Simulation summary

According to HSE06 on r2SCAN geometries, an O atom (bonded to 3 In and 1 Zn; 3.11 Å from the defect) at interstitial H (charge -1; as a hydroxyl; nearest metals In at 2.5 Å, In at 2.7 Å, Ga at 2.9 Å, In at 3.0 Å and Ga at 3.0 Å) in low-density non-crystalline InGaZnO4 (mass density 5.53 g/cm³) (remark: such values missed their lab check; a learned potential made the glass; it may ionize in a larger cell; metals trap two of the electrons, and in HSE06 such forms are almost never as stable as charge +1) has a NQCC C_Q for ¹⁷O of 2.45 MHz.